First-principles data

We ran r²SCAN with HSE06 band edges on an oxygen-site vacancy in K2TeO3 (space group P-3) (in the growth that favours it most) and found that its E_form (E_F at midgap) is 1.15 eV.

We ran r²SCAN with HSE06 band edges on an oxygen-site vacancy in La6WO12 (space group R-3) (site 18f at 0.04 0.81 0.4) (remark: further charges may be stable) and found that its zero-phonon line energy E_ZPL for capture of a hole by the defect with charge +1 is 3.57 eV, its reorganization energy for hole capture by the q = +1 defect is 0.73 eV, its mean energy of the phonons coupled to hole capture by a centre of charge +1 is 47 meV, its lower bound on the Huang–Rhys factor S for hole capture in charge state +1 is 15.7, its classical nonradiative hole-trapping barrier (defect charge +1 before capture) is 2.74 eV and its PL peak position for radiative hole capture by the +1 charge state is 2.83 eV.

We ran PBE0 on a strontium–fluorine defect pair (Sr_Zr–F_O) in monoclinic ZrO2 (remark: the host may rearrange around F_O–Sr_Zr(+1)) and found that its transition level (+1/-1) above E_v is 1.48 eV.

When the (10-1) surface of Fe2(SeO4)3 (space group P21/c) (ending in 3 O over O, Se and O, from the bulk band edges) is calculated with r²SCAN+U, the E_vac − E_VBM is 10.1 eV.